compound	case	theory	remark	C_Q(⁷¹Ga) [MHz]
amorphous InGaZnO4 (cooled at 3 K/ps)	Ga atom (bonded to 4 O at 1.82 to 1.93 Å), defect-free, quenched sample 4	r2SCAN with semicore states	such values missed their lab check; a learned potential made the glass; the sign means little, as η is near 1	12.3